| formula | system | functional | remark | result |
|---|---|---|---|---|
| a-SiBCN containing 8 at.% H (Si28B24N54C8H10 cell) | one N2 molecule, bottleneck of one supercell, Si8B3N11 ring, centered 1.91 Å from the nearest atom of the pristine host, shortest guest–host distance 2.21 Å for N···H | r²SCAN on r²SCAN+rVV10 geometries | not checked against measurements; the glass is a bond-switching model; for the intact gas, which may also react with the glass; counted from a lower form of the glass | percolation barrier for diffusion through the glass, measured from the deepest site 1.49 eV |
| hydrogenated amorphous silicon carbonitride (SiCN:H) with 21% H (modelled as Si46N32C26H28) | one Kr atom, at one cell's bottleneck, in a ring of 11 Si, 5 C and 6 N atoms, centred 1.73 Å from the nearest atom of the undisturbed glass, closest contact Kr to H 2.34 Å | rev-vdW-DF2 on r²SCAN+rVV10 geometries | not checked against measurements; the glass is a bond-switching model; counted from a lower form of the glass | percolation barrier for diffusion through the glass, measured from the deepest site 1.42 eV |
| amorphous sp²-bonded BN | one Ne atom, at one cell's bottleneck, in a ring of 6 B and 6 N atoms, centred 1.88 Å from the nearest atom of the undisturbed glass, closest contact Ne to B 2.17 Å | r²SCAN+rVV10 | not checked against measurements; the glass is a bond-switching model; counted from a lower form of the glass | percolation barrier for diffusion through the glass, measured from the deepest site 3.15 eV |
| amorphous Si4O5N2 | one NO molecule | r²SCAN+rVV10 | not checked against measurements; a learned potential made the glass; the search can miss sites where the gas takes an electron or reacts; in some cells a structure isn't fully relaxed | median diffusion barrier over 5 cells (highest point on the lowest-barrier path through the glass, relative to the lowest-energy site) 1.62 eV; diffusion activation barrier ED with zero-point vibrational energy (deepest well to the highest point on the easiest path through the amorphous matrix, median for 5 cells) 1.65 eV |